First-principles data

formula, symmetry, case, experiment, method, remark, formation energy [eV/atom]
ordered Al₂S₁.₅Se₁.₅, "P2/m, #10", -, -, PET-OMAD-S+D3(BJ) (machine-learned potential), -, -0.96
LaPdIn₂, "Cmmm, #65", -, -, MACE-MPA-0 (machine-learned potential), doubtful: it relaxed to a cell whose proportions differ from the given one's by over 8%, -0.63
GeSSe, P21/m, -, -, r2SCAN+D3(BJ), -, -0.25
Hg4TeSe2S, P-42m, -, -, PW91, -, -0.30
Hf2ZrSnO8, Pmm2, -, -, MACE-MPA-0 (machine-learned potential), -, -3.12
Ti₅Cr₂N₇, "C2/m, #12", "C2/m ordered phase, 48% dissimilar pairs", -, DFT (r2SCAN), doubtful: it includes the strain energy of another functional's geometry, -1.60
Li₂LaSn, "Fm-3m, #225", -, -, DFT-PBE, -, -0.50
CoCu, "P-6m2, #187", -, -, DFT (LDA), -, 0.16
InGaNSb, Pmm2, -, -, LAK, doubtful: it includes the strain energy of another functional's geometry, 0.02
BaHfNCl, "R3m, #160", -, -, DFT-PBE, -, -1.24
TiSi₂O₆, "C222, #21", -, -, DFT (LDA), doubtful: it includes the strain energy of another functional's geometry, -3.07
ordered Sc₀.₆In₀.₄N, "R-3m, #166", -, -, DFT-PBE, -, -0.99
MnNiB₂P₂, "Pm, #6", -, -, PET-OMat-S (machine-learned potential), -, -0.04
Ge₂HfSnO₆, "P4/m, #83", -, -, MACE-MPA-0 (machine-learned potential), -, -1.87
WSTe, "P-6m2, #187", -, -, r2SCAN+rVV10, -, -0.43
Ca₃ZrOsO₇, "I4mm, #107", -, -, DFT-PBEsol, -, -2.52
RuPd₂NiGe₂, "P-4m2, #115", -, -, LAK, -, -0.27
β-InSe, -, -, "InSe (rhombohedral, R3m): formation enthalpy -118 kJ/mol (298 K)", r2SCAN+D3(BJ), doubtful: it includes the strain energy of another functional's geometry, -0.66
Ba₃Ti₂SnO₉, "Amm2, #38", -, -, DFT (r2SCAN), doubtful: it includes the strain energy of another functional's geometry, -3.06
PbSrHf₂O₆, "Amm2, #38", -, -, DFT (r2SCAN), -, -3.19
InB₂Sb₃, "P-6m2, #187", -, -, DFT (LDA), doubtful: it includes the strain energy of another functional's geometry, 0.61
tetragonal WSi2, I4/mmm, -, "formation enthalpy -22.2 kcal/mol (298 K, listed as formation energy)", PBE+rVV10L, doubtful: it includes the strain energy of another functional's geometry, -0.37
monoclinic HfO2, P21/c, -, "formation enthalpy -1144.7 kJ/mol (monoclinic, 298 K)", revPBE, doubtful: it includes the strain energy of another functional's geometry, -3.26
Zn₂LaSbO₆, "R-3, #148", -, -, MACE-MPA-0 (machine-learned potential), -, -2.13
In₃PSb₂, "I-4m2, #119", -, -, DFT (LDA), -, -0.09
ZrReB₄, "P-6m2, #187", -, -, SevenNet-l3i5 (machine-learned potential), -, -0.34
BaCaZr2O6, Amm2, -, -, MACE-MPA-0 (machine-learned potential), -, -3.33
K₂MnO₃, "Cmcm, #63", -, -, PBE+U, -, -1.83
Co3Ni5B4, Amm2, -, -, PET-OMat-S (machine-learned potential), -, -0.26
TaNbRu6, P4/mmm, -, -, DFT-PBEsol, -, -0.15
MgZnHf2O6, R3, -, -, DFT-PBEsol, -, -2.99
AuCrTe₂, "P-3m1, #164", -, -, MACE-MPA-0 (machine-learned potential), not the ground state, -0.05